Calculated properties

With ωB97X-D3(BJ), we obtain for gaseous SiHF2I⁻ (doublet, anion of: difluoroiodosilane) a Hirshfeld spin population on the H atom of 0.05, a lowest Hirshfeld spin population on one F atom of 0.03, a highest Hirshfeld spin population on one F atom of 0.08 and a Hirshfeld spin population on the I atom of 0.26.
With LAK on r2SCAN geometries, we obtain for an In atom (bonded to 6 O; 3.60 Å from the defect) at interstitial H (charge -1; as H on metal; nearest metals In at 1.8 Å, In at 1.9 Å, In at 3.2 Å, In at 3.3 Å and In at 3.4 Å) in non-crystalline In<sub>2</sub>O<sub>3</sub> (remark: such values missed their lab check, which had only other elements; a learned potential made the glass; usually not the lowest form at this charge; includes a lasting rearrangement of the glass) a quadrupole coupling C_Q of ¹¹⁵In of -249 MHz.
Calculations on lone sodium adatom on suspended monolayer 1H-WS<sub>2</sub> with one oxygen dopant replacing an S atom of the upper face (adsorbed from above) with r2SCAN+rVV10 (remark: the spin state depends on the k-mesh) yield a Hirshfeld moment of Na of 0.00 μB and a net spin moment of 1 μB.
With r2SCAN+rVV10, we obtain for single Al atom on S-deficient freestanding monolayer 1H-MoS<sub>2</sub>, one S atom removed from the top surface (as adsorbed, incident from above, supercell with 80 atoms in the sheet) a highest filled level relative to the vacuum (on the atom's side) of -5.80 eV and a lowest empty level relative to the vacuum (on the atom's side) of -4.94 eV.
With rev-vdW-DF2, we obtain for the band of the bend of OH bonded to two Al and Hf (the 3rd highest in wavenumber of 3 such; one mode per cell) at the reacting site after the step O-H* + O-HfCl3* → (O)2HfCl2* + HCl (earlier: HfCl4 binds at O-H and loses Cl as HCl) on hydroxylated α-Al<sub>2</sub>O<sub>3</sub>(0001) with a bridging OH density of 15.3 nm⁻² (1.4 nm² per periodic cell) (remark: such values missed their lab check in r2SCAN+rVV10; the product may have lower forms) a harmonic wavenumber of 740 cm-1.
With scalar-relativistic PBE0, we obtain for the isolated neutral Ne–Fe diatomic system (lowest electronic state found, relative to the separated-atom limit) (remark: not checked against measurements) an interaction energy (0.45 Å apart) of 719.1 eV, an interaction energy (0.5 Å apart) of 514.1 eV, an interaction energy (0.6 Å apart) of 282.6 eV, an interaction energy (0.7 Å apart) of 169.7 eV, an interaction energy (0.8 Å apart) of 107.7 eV and an interaction energy (0.9 Å apart) of 69.15 eV.
Calculations on the bond-breaking step that turns adsorbed CH<sub>2</sub>CH into adsorbed C<sub>2</sub>H<sub>2</sub> plus hydrogen adatom on Al/Rh-terminated RhAl(110) with RPBE//rev-vdW-DF2 yield an activation barrier from the adsorbed reactant of 0.80 eV.
Calculations on an isolated pair of neutral Be and Ne atoms (lowest electronic state found, the interaction energy over the bare nuclei's repulsion) with scalar-relativistic r2SCAN (remark: not checked against measurements) yield a screening function (1.2 Å apart) of 0.00786, a screening function (1.3 Å apart) of 0.00599, a screening function (1.4 Å apart) of 0.00484, a screening function (1.5 Å apart) of 0.00409, a screening function (1.6 Å apart) of 0.00356 and a screening function (1.8 Å apart) of 0.00276.
With CCSD(T)//ωB97X-D3(BJ), we obtain for dissociative electron capture by gaseous BH<sub>3</sub>(CO) to give BH<sub>2</sub>(CO)⁻ and atomic hydrogen (remark: not checked against measurements) a thermochemical threshold energy at 0 K of 2.15 eV.
With transition-state theory on r2SCAN+rVV10, we obtain for tetrakis(tert-butoxo)hafnium adsorbed on a full inhibitor layer of acetylacetone (enol) (bound by Hacac + OH* → C5H7O2* + H2O; 3.3 per nm²) on amorphous HfO<sub>2</sub> with 6.7 OH/nm² (lateral cell area 1.19 nm², under 10 Pa of gas) (remark: not checked against measurements; crowded by its periodic images; one patch of a glass that a learned potential made; with estimated vibrations) a log10 of the equilibrium fractional coverage by the intact molecule, ignoring reactions (250 °C) of -8.1.
With r2SCAN, we obtain for the fcc Cu(001) / 7 O atoms per nm² / fcc Cu(001) junction (listed from the bottom up, close-packed rows parallel) (remark: an idealized interface) a mean Bader charge of the interlayer's O atoms of -1.13 e and a shortest O-Cu distance of 1.99 Å.
Calculations on SiF<sub>3</sub> on Ni/Si-terminated NiSi(111) with rev-vdW-DF2 (remark: this method missed its lab check) yield a formation energy (against HF(g), SiH4(g) and H2(g)) of -4.67 eV.